Simulation summary

Cu (Fm-3m), cleavage through a sheet of Ge on Cu sites in the (111) plane, 4.52 Ge per nm² or 1 per 4 primitive cells of the plane, neutral cell, cut between atomic planes 2.06 Å apart
functional: RPBE on rescaled r2SCAN geometries
remark: not checked against measurements
change in the work of rigid separation from the pure host value, per germanium atom: -0.64 eV
critical stress σ_c for rigid cleavage, estimated at the r²SCAN peak-stress opening: 14.8 GPa
relative change in peak traction compared with the pure crystal, estimated at the r2SCAN peak opening: -14.7 %

Si (Fd-3m), cleavage through a sheet of Ge on Si sites in the (110) plane, 1.19 Ge per nm² or 1 per 4 primitive cells of the plane, neutral cell, cut between atomic planes 1.92 Å apart
functional: r2SCAN+rVV10 on r2SCAN geometries
remark: not checked against measurements
change in the work of rigid separation from the pure host value, per germanium atom: -0.21 eV
critical stress σ_c for rigid cleavage, estimated at the r²SCAN peak-stress opening: 25.9 GPa
relative change in peak traction compared with the pure crystal, estimated at the r2SCAN peak opening: -0.6 %

cubic Al (Fm3̄m), brittle cleavage along a (111) sheet of Ge solutes occupying Al lattice sites, Γ_Ge = 3.63 nm⁻² (1 per 4 primitive 2D cells), cell charge q = 0, cleaved between atomic planes spaced by 2.30 Å
functional: r2SCAN+rVV10 on r2SCAN geometries
remark: not checked against measurements
change in the work of rigid separation from the pure host value, per germanium atom: -0.39 eV
critical stress σ_c for rigid cleavage, estimated at the r²SCAN peak-stress opening: 12.1 GPa
relative change in peak traction compared with the pure crystal, estimated at the r2SCAN peak opening: -13.4 %